First-principles data

Compound	Symmetry	Method	Remark	Result
rhombohedral Y7ZrW4N16	R-3m	r2SCAN	the magnetic order is undecided	max. atomic moment 0.20 μB; volume magnetization μ0M 0.03 T; absolute value of the spin polarization at EF 71 %
rhombohedral Sc4AlB4N3	R-3m	PBEsol	-	E_form -1.25 eV/atom